{"formula": "bixbyite In₂O₃", "case": "Y-for-In substitution (Y_In), charge +1, spin 1/2, on the In site with 6 O at a mean 2.19 Å, about C2 symmetry, nucleus: In with 6 O at 2.15 to 2.18 Å, 2.15 Å from the atom with the most spin", "xc": "DD-PBE0 on HSE06 geometries", "remark": "the isotropic part lacks core polarization", "isotropic ¹¹⁵In hyperfine coupling a [MHz]": -244, "axial ¹¹⁵In hyperfine coupling b (A∥ = a + 2b) [MHz]": -7.35}
{"formula": "ZnGaInO₄", "sg": "P2/m, #10", "case": "vacancy–Si complex (Va_Zn–Si_Ga), Ga and Zn ordered in rows, charge 0, spin 1/2, about C1 symmetry, nucleus: In with 6 O at 2.10 to 2.28 Å, 4.59 Å from the atom with the most spin", "xc": "PBEsol on HSE06 geometries", "remark": "this charge is never the stable one; the isotropic part lacks core polarization", "isotropic ¹¹⁵In hyperfine coupling a [MHz]": -44.6, "axial ¹¹⁵In hyperfine coupling b (A∥ = a + 2b) [MHz]": 1.34}